Calculated properties

Crystal & Case & Method & Remark & Result \\
\hline
free-standing ZrO₂ slab (parent phase: polar orthorhombic Pca21, orientation: (101), cation layers: 12) & polar axis c, with 3 H2O taken up on each face and 1 × (H⁺ taken off on the positive face and H⁺ added on the negative face) per 37 Å² cell & r²SCAN+rVV10 & not checked against measurements & mean length of the bonds from OH to its 2 coordinating metal ions at the positive polar termination 2.29 Å; mean Bader charge on OH bonded to 2 cations at the positive polar face -0.71 e; mean length of the bonds from OH to its 3 coordinating metal ions at the positive polar termination 2.31 Å; mean Bader charge on OH bonded to 3 cations at the positive polar face -0.70 e; average M–H₂O bond length for H₂O attached to 1 metal center at the P+ surface 2.29 Å; average Bader charge of H₂O coordinated to 1 cation on the positively polarized surface -0.01 e \\
free-standing HfO₂ slab (parent phase: polar orthorhombic Pca21, orientation: (111), cation layers: 5) & polar axis c, with 4 H2O taken up on each face and 1 × (H⁺ taken off on the positive face and H⁺ added on the negative face) per 45 Å² cell & r²SCAN+rVV10 & not checked against measurements & mean bond distance to the cations for 2-coordinate OH on the negatively polarised face 2.19 Å; average Bader charge of OH coordinated to 2 cations on the negatively polarized surface -0.70 e; mean Bader charge of H2O bound to no cations (at the polarization's negative face) -0.02 e; ⟨d(M–H₂O)⟩ for H₂O bound to 1 cation on the P− face 2.32 Å; average Bader charge of H₂O coordinated to 1 cation on the negatively polarized surface 0.01 e \\